Calculated properties

TASK predicts that substitutional N on an O site near the amorphous SiO₂/amorphous InGaZnO₄ interface (interface 1, depth 6.5 Å into a-InGaZnO₄, CN(Ga) = 1, CN(In) = 1, CN(Zn) = 1) (remark: one site in one model; a metastable level in HSE06; the glass itself may hold the carrier; the same calculation in HSE06 missed its lab check) has an Et − Ev (0/-1), a-InGaZnO₄ of 0.88 eV.